Computed values

Formula  Space group  System  Method  Remark  Result  measured
monoclinic Sn2Si4C5Ge  #8  neutral C self-interstitial (C_i), cell size N_atoms = 36  r²SCAN  -  density of states within about 0.4 eV of the Fermi level 0.101 states/eV per atom  -
rhombohedral GeBiTe2  #166  neutral Bi vacancy defect (Vac_Bi), cell size N_atoms = 28  PBE  doubtful  density of states within about 0.4 eV of the Fermi level 0.372 states/eV per atom  -
Cu2Sb-type manganese aluminum germanide  #129  -  revTPSS  -  density of states within about 0.4 eV of the Fermi level 0.458 states/eV per atom; spin polarisation near the Fermi level -24.84 %; largest spin moment on one atom 1.875 μB  ordered moment 1.7 μB (Cu2Sb type, for Mn, M(I) site)
TaNbN2  P-6m2  neutral N vacancy, 48-atom cell  AM05  -  density of states within about 0.4 eV of the Fermi level 0.247 states/eV per atom  -
triclinic W6Re  #2  Mo atom occupying a Re lattice site (Mo_Re), substituted fraction x = 1/4  r²SCAN  -  density of states within about 0.4 eV of the Fermi level 0.537 states/eV per atom  -
trigonal HfTi4S5Se5  #156  -  PBE+D3(BJ)  doubtful  density of states within about 0.4 eV of the Fermi level 0.272 states/eV per atom  -
barringerite (diiron phosphide)  -  As atom occupying a P lattice site (As_P) (site 2 of 2), substituted fraction x = 1/9  PBE  -  density of states within about 0.4 eV of the Fermi level 0.921 states/eV per atom; spin polarisation near the Fermi level -50.18 %; net spin moment of the cell 26.25 μB; largest spin moment on one atom 2.214 μB  -
trigonal NiAl2  #164  -  r²SCAN  -  density of states within about 0.4 eV of the Fermi level 0.400 states/eV per atom  -
monoclinic KLaAl8  #12  neutral Al vacancy defect (Vac_Al) (site 3 of 4), cell size N_atoms = 30  PBEsol  -  density of states within about 0.4 eV of the Fermi level 0.346 states/eV per atom  -
cubic dinickel silicide  #225  neutral Si vacancy defect (Vac_Si), cell size N_atoms = 24  RPBE  -  density of states within about 0.4 eV of the Fermi level 0.441 states/eV per atom  -
monoclinic Nb4C3N2  #12  -  RPBE  -  density of states within about 0.4 eV of the Fermi level 0.296 states/eV per atom  -
cubic ordered Ga0.5Al0.5Ni  #225  neutral Ga vacancy defect (Vac_Ga), cell size N_atoms = 32  rVV10  -  density of states within about 0.4 eV of the Fermi level 0.491 states/eV per atom  -
trigonal TaW2Mo2N5  #156  -  PBEsol+U  -  density of states within about 0.4 eV of the Fermi level 0.477 states/eV per atom  -
PbSnSe2Te  R3m  neutral Pb vacancy, 35-atom cell  rVV10  -  density of states within about 0.4 eV of the Fermi level 0.509 states/eV per atom  -
trigonal TaNbS3Se  #156  neutral interstitial C atom (C_i), cell size N_atoms = 24  rev-vdW-DF2  doubtful  density of states within about 0.4 eV of the Fermi level 0.544 states/eV per atom  -
Heusler LiAg2In  -  Sn atom occupying a Li lattice site (Sn_Li), substituted fraction x = 1/8  PBEsol  -  density of states within about 0.4 eV of the Fermi level 0.278 states/eV per atom  -
monoclinic NbW2Mo  #12  neutral W vacancy defect (Vac_W), cell size N_atoms = 32  rSCAN  -  density of states within about 0.4 eV of the Fermi level 0.579 states/eV per atom  -
rhombohedral CuZnSe2  #160  -  optB88-vdW  -  density of states within about 0.4 eV of the Fermi level 0.525 states/eV per atom  -
WRuO4  P-421m  P substituting for O (next to 2 Ru and 1 W), 1 in 16  LDA  -  density of states within about 0.4 eV of the Fermi level 0.283 states/eV per atom  -
trigonal MoReSn2S8  #156  neutral S antisite on the Sn site (S_Sn) (site 2 of 2), cell size N_atoms = 36  PBE+D3(BJ)  -  density of states within about 0.4 eV of the Fermi level 0.268 states/eV per atom  -
WAlN2  P3m1  -  r²SCAN  -  density of states within about 0.4 eV of the Fermi level 0.540 states/eV per atom  -
Ta3AlC2 MAX phase  -  Si atom occupying an Al lattice site (Si_Al), substituted fraction x = 1/8  PBE  -  density of states within about 0.4 eV of the Fermi level 0.211 states/eV per atom  -
trigonal ordered PtS0.5Se1.5  #156  Br atom occupying a Se lattice site (Br_Se) (site 1 of 3), substituted fraction x = 1/12  LDA  -  density of states within about 0.4 eV of the Fermi level 0.298 states/eV per atom  -
monoclinic HfTi2N3  #10  -  PBEsol  -  density of states within about 0.4 eV of the Fermi level 0.394 states/eV per atom  -
tetragonal HfZrCN  #123  neutral Hf vacancy defect (Vac_Hf), cell size N_atoms = 32  PBE  -  density of states within about 0.4 eV of the Fermi level 0.187 states/eV per atom  -
trigonal Zr6CN5  #164  neutral N vacancy defect (Vac_N) (site 2 of 3), cell size N_atoms = 36  r²SCAN  -  density of states within about 0.4 eV of the Fermi level 0.308 states/eV per atom  -
tetragonal RuNiAgAl2  #107  Pt atom occupying an Ag lattice site (Pt_Ag), substituted fraction x = 1/5  PBE  -  density of states within about 0.4 eV of the Fermi level 0.478 states/eV per atom  -
rock-salt niobium(IV) carbide  #225  neutral C vacancy defect (Vac_C), cell size N_atoms = 32  PBEsol  -  density of states within about 0.4 eV of the Fermi level 0.373 states/eV per atom  -
SnWO4  I41md  neutral W vacancy, 24-atom cell  LDA  -  density of states within about 0.4 eV of the Fermi level 0.205 states/eV per atom  -
ZrTiNO  R3m  neutral Ti vacancy, 28-atom cell  LDA  -  density of states within about 0.4 eV of the Fermi level 0.368 states/eV per atom  -
monoclinic Mo3ReS5Se3  #6  -  r²SCAN  -  density of states within about 0.4 eV of the Fermi level 0.247 states/eV per atom  -
rhombohedral Hf3TiC2N2  #160  Zr atom occupying a Hf lattice site (Zr_Hf) (site 1 of 3), x_Zr = 16.7%  PBE  -  density of states within about 0.4 eV of the Fermi level 0.260 states/eV per atom  -